Computed values

formula & space group & system & theory & computed energy gap [eV] \\
\hline
WCo2Ir4Ga & P4/mmm & no spin & r²SCAN & 0.0 \\
rubidium thallium manganese fluoride Rb$_2$Tl$_5$Mn$_2$F$_{11}$ & Amm2, orthorhombic & - & r²SCAN & 1.5 \\
IF5 & I4 & - & HSE06 & 6.7 \\
SrLu$_2$O$_2$F$_4$ & Pm, monoclinic & - & HSE06 & 5.1 \\